| Formula | Symmetry | Case | Theory | Remark | (+1/-1) CTL above the VBM [eV] | (+1/-1) CTL below the CBM [eV] |
|---|---|---|---|---|---|---|
| TiGeTe$_6$ | C2/m | H$_{i}$ | DD-RSH-CAM | further charges may be stable | 0.43 | 0.10 |